Ir (Fm-3m, no. 225), germanium atoms randomly occupying iridium lattice sites, N_defects/N_sites = 5.8/100, static ions, directional average; PBEsol + Kubo-Greenwood; residual resistivity 25.4 μΩ cm; residual resistivity per defect concentration 4.4 μΩ cm per % of sites
amorphous phase of PtAl2, melt-quenched, frozen ions; r2SCAN + Kubo-Greenwood on PBEsol geometries (remark: this method missed its lab check on glasses; a learned potential made the glass); residual resistivity 163 μΩ cm
Ru (P63/mmc), randomly placed Pd atoms on Ru sites, 3.1 per 100 lattice sites, atoms at rest, averaged over directions; LDA + Kubo-Greenwood on PBEsol geometries; residual resistivity 5.8 μΩ cm; residual resistivity per defect concentration 1.9 μΩ cm per % of sites
Al (Fm-3m, no. 225), palladium atoms randomly occupying aluminum lattice sites, N_defects/N_sites = 12.0/100, static ions, directional average; LDA + Kubo-Greenwood on PBEsol geometries; residual resistivity 24.3 μΩ cm; residual resistivity per defect concentration 2.0 μΩ cm per % of sites
Al3Cu2 (P-3m1, no. 164), aluminum atoms randomly occupying copper lattice sites, 6.0 defects per 100 lattice sites, i.e. 15% of the Cu sublattice, static lattice, directionally averaged; LDA + Kubo-Greenwood on PBEsol geometries (remark: a cell changed shape, which a film might not allow; it may no longer have this structure); residual resistivity 26.2 μΩ cm; residual resistivity per defect concentration 4.4 μΩ cm per % of sites
Cr3Si (Pm-3n, no. 223), random vacancies on the Cr sublattice, 6.2 defects per 100 total sites or 8% of Cr sites, initial moments parallel, no phonons, isotropic average, spin-up and spin-down conductivities summed; LDA + Kubo-Greenwood on PBEsol geometries (remark: spin mixing could raise it; from only one cell); residual resistivity 104 μΩ cm; residual resistivity per defect concentration 17 μΩ cm per % of sites
AlCo (Pm-3m, no. 221), random vacancies on the Al sublattice, 11.8 defects per 100 total sites or 24% of Al sites, initial moments parallel, no phonons, isotropic average, spin-up and spin-down conductivities summed; LDA + Kubo-Greenwood on PBEsol geometries (remark: over 15% unsure, as the sampled cells differ; spin mixing could raise it; not fully relaxed); residual resistivity 88.3 μΩ cm; residual resistivity per defect concentration 7.5 μΩ cm per % of sites
Ta2N (P-3m1, no. 164), fluorine atoms randomly occupying nitrogen lattice sites, 12.1 defects per 100 lattice sites, i.e. 36% of the N sublattice, static lattice, directionally averaged; PBEsol + Kubo-Greenwood (remark: the lattice partly rebuilt itself on relaxing; a cell changed shape, which a film might not allow); residual resistivity 173 μΩ cm; residual resistivity per defect concentration 14 μΩ cm per % of sites
Ni3Al (Pm-3m), randomly placed Al vacancies, 5.8 per 100 lattice sites, or 23% of the Al sites, begun with parallel moments, atoms at rest, averaged over directions, two spin channels in parallel; LDA + Kubo-Greenwood on PBEsol geometries (remark: spin mixing could raise it; spin-orbit coupling, which is left out, would probably raise it; any ferromagnetism of this host is weak, and may not be real); residual resistivity 27.7 μΩ cm; residual resistivity per defect concentration 4.8 μΩ cm per % of sites
Mo (Im-3m, no. 229), tin atoms randomly occupying molybdenum lattice sites, N_defects/N_sites = 12.0/100, static ions, directional average; LDA + Kubo-Greenwood on PBEsol geometries; residual resistivity 96.9 μΩ cm; residual resistivity per defect concentration 8.1 μΩ cm per % of sites
Cu (Fm-3m, no. 225), magnesium atoms randomly occupying copper lattice sites, N_defects/N_sites = 5.8/100, static ions, directional average; PBEsol + Kubo-Greenwood; residual resistivity 3.4 μΩ cm; residual resistivity per defect concentration 0.59 μΩ cm per % of sites
AlRu (Pm-3m, no. 221), B atoms randomly occupying interstitial sites, N_defects/N_sites = 6.1/100, static ions, directional average; r2SCAN + Kubo-Greenwood on PBEsol geometries (remark: not checked against measurements); residual resistivity 19.1 μΩ cm; residual resistivity per defect concentration 3.1 μΩ cm per % of sites
AlNi (Pm-3m, no. 221), fluorine atoms randomly occupying nickel lattice sites, 2.8 defects per 100 lattice sites, i.e. 6% of the Ni sublattice, static lattice, directionally averaged; LDA + Kubo-Greenwood on PBEsol geometries (remark: many defects may have changed form on relaxing); residual resistivity 28.7 μΩ cm; residual resistivity per defect concentration 10 μΩ cm per % of sites
amorphous phase of Ru36Al24O40, melt-quenched, frozen ions; PBEsol + Kubo-Greenwood (remark: the same calculation in r2SCAN missed its lab check on glasses; the true value may be far higher, owing to localization; its elements have begun to separate, so it may depend on the cell's size; a learned potential made the glass); residual resistivity 432 μΩ cm
HfN (Fm-3m, no. 225), fluorine atoms randomly occupying nitrogen lattice sites, 2.9 defects per 100 lattice sites, i.e. 6% of the N sublattice, static lattice, directionally averaged; LDA + Kubo-Greenwood on PBEsol geometries; residual resistivity 28.2 μΩ cm; residual resistivity per defect concentration 9.8 μΩ cm per % of sites
Al2Cu (I4/mcm, no. 140), zirconium atoms randomly occupying aluminum lattice sites, 11.9 defects per 100 lattice sites, i.e. 18% of the Al sublattice, static lattice, directionally averaged; r2SCAN + Kubo-Greenwood on PBEsol geometries (remark: many defects may have changed form on relaxing); residual resistivity 116 μΩ cm; residual resistivity per defect concentration 9.7 μΩ cm per % of sites
W (Im-3m, no. 229), indium atoms randomly occupying tungsten lattice sites, N_defects/N_sites = 3.0/100, static ions, directional average; PBEsol + Kubo-Greenwood (remark: spin-orbit coupling, which is left out, would probably raise it); residual resistivity 26.5 μΩ cm; residual resistivity per defect concentration 8.8 μΩ cm per % of sites
AlSc2 (P63/mmc, no. 194), random vacancies on the Sc sublattice, 5.9 defects per 100 lattice sites, i.e. 9% of the Sc sublattice, static lattice, directionally averaged; r2SCAN + Kubo-Greenwood on PBEsol geometries (remark: many defects may have changed form on relaxing); residual resistivity 164 μΩ cm; residual resistivity per defect concentration 28 μΩ cm per % of sites
VSi2 (P6222, no. 180), O atoms randomly occupying interstitial sites, defect-to-lattice-site ratio 5.8:100, initial spin moments aligned parallel, no thermal displacements, directional average, majority and minority spin channels as parallel resistors; r2SCAN + Kubo-Greenwood on PBEsol geometries (remark: not checked against measurements; spin mixing could raise it; the host has few or slow carriers, so it may be off severalfold; some moments ended antiparallel, which may not be the lowest order; the interstitials may not be on their most stable site; another site could change it twofold or more; not fully relaxed; this functional tends to overestimate metals' moments); residual resistivity 240 μΩ cm; residual resistivity per defect concentration 41 μΩ cm per % of sites
Rh (Fm-3m), randomly placed As atoms on Rh sites, 12.0 per 100 lattice sites, atoms at rest, averaged over directions; r2SCAN + Kubo-Greenwood on PBEsol geometries; residual resistivity 47.9 μΩ cm; residual resistivity per defect concentration 4.0 μΩ cm per % of sites
amorphous phase of Ru30W45C25, melt-quenched, frozen ions; r2SCAN + Kubo-Greenwood on PBEsol geometries (remark: this method missed its lab check on glasses; a learned potential made the glass); residual resistivity 158 μΩ cm
amorphous phase of Rh65Ta35, melt-quenched, frozen ions; r2SCAN + Kubo-Greenwood on PBEsol geometries (remark: this method missed its lab check on glasses; a learned potential made the glass); residual resistivity 170 μΩ cm
amorphous phase of Ru72Al18N10, melt-quenched, frozen ions; r2SCAN + Kubo-Greenwood on PBEsol geometries (remark: this method missed its lab check on glasses; a learned potential made the glass); residual resistivity 138 μΩ cm
Al3Sc (Pm-3m), randomly placed Zr atoms on Sc sites, 5.8 per 100 lattice sites, or 23% of the Sc sites, atoms at rest, averaged over directions; PBEsol + Kubo-Greenwood (remark: the extrapolation to zero broadening is over 20% unsure); residual resistivity 6.3 μΩ cm; residual resistivity per defect concentration 1.1 μΩ cm per % of sites